DFT results

Task: estimate the PBEsol on r2SCAN geometries result for a platinum substitutional on silicon (PtSi) in trimolybdenum silicide [Pm-3n] (remark: not checked against measurements).
Answer: solution energy (against bulk Pt and bulk Si) 0.97 eV

Q: What does r2SCAN+rVV10 give for one N2 molecule in amorphous Na2Si2O5 (at one cell's lowest site, centred 1.07 Å from the nearest atom of the undisturbed glass, closest contact N to Na 2.51 Å) (remark: not checked against measurements; a learned potential made the glass; bonds of the glass change)?
A: The solution energy (from the free gas, negative if bound) is 0.17 eV and the zero-point correction to the solution energy is 0.05 eV.

Q: What does RPBE on r2SCAN geometries give for V on Si's site in Ni3Si [Pm-3m] (rich limits set by the pure elements or spontaneous vacancies, ignoring other compounds) (remark: not checked against measurements)?
A: The solution energy (Ni-rich, V from bulk V) is -0.81 eV and the solution energy (Si-rich, V from bulk V) is 0.89 eV.

Q: What does optB86b-vdW on r2SCAN geometries give for a germanium substitutional on tantalum (GeTa) in ditantalum nitride [P-31m] (chemical-potential range limited by precipitation of the pure elements or by vacancies forming spontaneously, without other compounds as competing phases) (remark: not checked against measurements)?
A: The solution energy (Ta-rich, Ge from bulk Ge) is 3.20 eV and the solution energy (N-rich, Ge from bulk Ge) is 1.65 eV.

Q: What does RPBE on r2SCAN geometries give for a scandium substitutional on ruthenium (ScRu) in TiRu [Pm-3m] (remark: not checked against measurements; may not be converged with the cell's size)?
A: The solution energy (against bulk Sc and bulk Ru) is 2.54 eV.

Q: What does RPBE on r2SCAN geometries give for In on Ti's site in TiB2 [P6/mmm] (rich limits set by the pure elements or spontaneous vacancies, ignoring other compounds) (remark: not checked against measurements; may not be converged with the cell's size)?
A: The solution energy (Ti-rich, In from bulk In) is 6.79 eV and the solution energy (B-rich, In from bulk In) is 3.68 eV.

Q: What does DFT (r2SCAN) give for an extra Hf atom in amorphous Cu50Ta50 (relaxed from the largest voids, mean over sites) (remark: not checked against measurements; a learned potential made the glass)?
A: The solution energy (against bulk Hf) is 0.35 eV.

Q: What does DFT (r2SCAN) give for interstitial Br in W [Pm-3n] (most stable site, Br next to 5 W, Br taken from HBr with release of H2) (remark: not checked against measurements)?
A: The solution energy (without zero-point energy) is 9.75 eV and the solution energy (with zero-point energy) is 9.77 eV.

Task: estimate the r2SCAN on rescaled RPBE geometries result for one carbon atom captured by a single vacancy in cobalt [P63/mmc] (FM, C–Co CN = 5, incl. E_f(vacancy), μ_C = μ(diamond)) (remark: not checked against measurements; this functional tends to overestimate metals' moments).
Answer: solution energy (without zero-point energy) 2.66 eV

Task: estimate the RPBE on r2SCAN geometries result for the vanadium interstitial in titanium monosilicide [Pnma] (remark: not checked against measurements).
Answer: solution energy (against bulk V) 4.39 eV

Q: What does r2SCAN+rVV10 give for one Ne atom in InGaZnO4 with an amorphous structure (site of lowest insertion energy in one supercell, nearest atom of the unperturbed glass 2.53 Å from its center, tightest contact Ne–O 2.62 Å) (remark: not checked against measurements; a learned potential made the glass)?
A: The solution energy (from the free gas, negative if bound) is 0.01 eV and the zero-point correction to the solution energy is 0.03 eV.

Task: estimate the RPBE on r2SCAN geometries result for a potassium substitutional on aluminum (KAl) in purple plague [Fm-3m] (chemical-potential range limited by precipitation of the pure elements or by vacancies forming spontaneously, without other compounds as competing phases) (remark: not checked against measurements; may not be converged with the cell's size).
Answer: solution energy (Au-rich, K from bulk K) 2.58 eV and solution energy (Al-rich, K from bulk K) 3.20 eV

Task: estimate the RPBE on rescaled r2SCAN geometries result for B bound to the O vacancy in ruthenium(IV) oxide [P42/mnm] (B coordinated by 4 O, vacancy formation energy included, B from B2H6 releasing H2, removed O referenced to elemental O) (remark: not checked against measurements; run without spin, though r2SCAN would give the crystal moments).
Answer: solution energy (without zero-point energy) 1.53 eV and solution energy (with zero-point energy from r2SCAN) 1.25 eV

Task: estimate the optB86b-vdW on r2SCAN geometries result for the lithium interstitial (Li_i) in titanium [P63/mmc] (remark: not checked against measurements).
Answer: solution energy (against bulk Li) 2.74 eV

Q: What does r2SCAN+rVV10 on rescaled r2SCAN geometries give for P bound to the V vacancy in vanadium disilicide [P6222] (P surrounded by 8 Si and 4 V, one Si transferred from the Si to the V sublattice, including the cost of creating the vacancy, relative to P in gas-phase P2 and pure elemental V) (remark: not checked against measurements)?
A: The solution energy (without zero-point energy) is 3.25 eV and the solution energy (with zero-point energy from r2SCAN) is 3.29 eV.

Q: What does DFT (r2SCAN) give for a silver substitutional on carbon (AgC) in hafnium carbide [Fm-3m] (remark: not checked against measurements)?
A: The solution energy (against bulk Ag and diamond) is 5.29 eV.

Task: estimate the PBEsol on rescaled r2SCAN geometries result for He bound to the Ir vacancy in iridium oxide [P42/mnm] (He adjacent to 6 O, incl. Ir vacancy formation, μ_He from He(g), μ_Ir from pure Ir) (remark: not checked against measurements).
Answer: solution energy (without zero-point energy) 4.04 eV and solution energy (with zero-point energy from r2SCAN) 4.13 eV

Q: What does PBEsol on r2SCAN geometries give for a titanium substitutional on aluminum (Ti_Al) in vanadium aluminum carbide [P63/mmc] (remark: not checked against measurements)?
A: The solution energy (against bulk Ti and bulk Al) is 0.59 eV.

Q: What does PBEsol on r2SCAN geometries give for an extra Nb atom in amorphous Ru50Zr50 (relaxed from the largest voids, mean over sites) (remark: not checked against measurements; a learned potential made the glass)?
A: The solution energy (against bulk Nb) is 0.54 eV.

Task: estimate the DFT (r2SCAN) result for a chromium substitutional on titanium (CrTi) in titanium disilicide [Fddd] (chemical-potential range limited by precipitation of the pure elements or by vacancies forming spontaneously, without other compounds as competing phases) (remark: not checked against measurements).
Answer: solution energy (Ti-rich, Cr from bulk Cr) 1.29 eV and solution energy (Si-rich, Cr from bulk Cr) -0.30 eV

Q: What does DFT (r2SCAN) give for interstitial V in amorphous TiB2 (geometry-optimized from the largest cavities, site average) (remark: not checked against measurements; a learned potential made the glass; the glass settled further at some sites)?
A: The solution energy (against bulk V) is -1.13 eV.

Task: estimate the RPBE on rescaled r2SCAN geometries result for the bromine interstitial (Br_i) in tantalum nitride [P-6m2] (kick-out geometry (lowest energy), Br in the N site with the ejected N nearby, neighbours of Br: 6 N, 6 Ta, host N moved off lattice positions, Br2(g) reference) (remark: not checked against measurements; the small cell strains the interstitial, raising its energy).
Answer: solution energy (without zero-point energy) 11.56 eV and solution energy (with zero-point energy from r2SCAN) 11.61 eV

Q: What does DFT (r2SCAN) give for interstitial Ru in amorphous GeO2 (charge q = +1, EF − E_VBM = Eg/2, mean of the per-cell minimum-energy sites) (remark: not checked against measurements; a learned potential made the glass)?
A: The solution energy (against bulk Ru) is 2.11 eV and the solution energy (against a free Ru atom) is -4.16 eV.

Task: estimate the r2SCAN+rVV10 on r2SCAN geometries result for interstitial Co in amorphous Y2Si2O7 (charge q = +1, EF − E_VBM = Eg/2, mean of the per-cell minimum-energy sites) (remark: not checked against measurements; a learned potential made the glass).
Answer: solution energy (against bulk Co) 1.46 eV and solution energy (against a free Co atom) -3.43 eV